Simulation summary

1. Ga$_7$PAs$_6$ [I$\bar{4}$m2]: PBEsol E$_{form}$ -0.32 eV atom⁻¹
2. strontium tin fluoride SrSnF$_6$ [Fm$\bar{3}$m]: LAK (remark: doubtful: it includes the strain energy of another functional's geometry) E$_{form}$ -3.42 eV atom⁻¹
3. CsRb3Br8 [Cm]: r2SCAN E$_{form}$ -1.48 eV atom⁻¹
4. RhGe2 [I4/mcm]: PBEsol E$_{form}$ -0.38 eV atom⁻¹
5. Pb2Ge3SeTe4 [Imm2]: SOGGA (remark: doubtful: it relaxed to a cell whose proportions differ from the given one's by over 8%) E$_{form}$ -0.18 eV atom⁻¹
6. InGaAl₂Sb₄ [Cm, #8]: r2SCAN E$_{form}$ -0.24 eV atom⁻¹
7. PtAu$_3$Al$_8$ intermetallic [Pm$\bar{3}$m]: LAK E$_{form}$ -0.52 eV atom⁻¹
8. barium ruthenium tantalum oxide Ba$_2$RuTaO$_6$ [Fm$\bar{3}$m]: r²SCAN+rVV10 E$_{form}$ -2.82 eV atom⁻¹